Within PBEsol, Ca1 N1 Ni1 in P4/mmm, #123 (uniaxial [001] strain of -0.8%) is found to have a density of states within about 0.2 eV of the Fermi energy of 0.476 states/eV per atom, an average Fermi velocity of 4.724 10⁵ m/s, an elastic strain energy of 1.491 meV/atom and an axial stress under uniaxial loading (tensile positive) of -4.255 GPa.
Within mBEEF, C3 Ti1 W2 Zr1 in Cm, #8 is found to have a density of states within about 0.2 eV of the Fermi energy of 0.388 states/eV per atom.
Within LDA, LaZnAl2Si in I4mm is found to have a density of states within about 0.2 eV of the Fermi energy of 0.498 states/eV per atom.
Within HSE06, Ge1 Ru3 in P63/mmc, #194 (at the lattice parameters of Fe3Ge) is found to have a density of states within about 0.2 eV of the Fermi energy of 1.105 states/eV per atom.